Calculated properties

r²SCAN gives a Sr-for-La substitution in hexagonal lanthanum oxide (charge -1) (remark: such values missed their lab check, which had only other elements) an initial-state La 3d core-level binding energy shift relative to the pristine crystal, averaged over 3 atoms at 3.8 Å from the defect center (lower value of 2 inequivalent site types at that distance) of -0.15 eV, a lanthanum 3d initial-state chemical shift in binding energy, referenced to the perfect lattice and averaged over the 3 atoms in the higher-valued of 2 distinct sets lying 3.8 Å from the centre of the defect of -0.06 eV, a La 3d XPS binding energy shift from the pristine host (initial-state approximation, one atom 3.9 Å away from the defect center) of -0.14 eV and a La 3d XPS binding energy shift from the pristine host (initial-state approximation, one atom 5.4 Å away from the defect center) of -0.16 eV.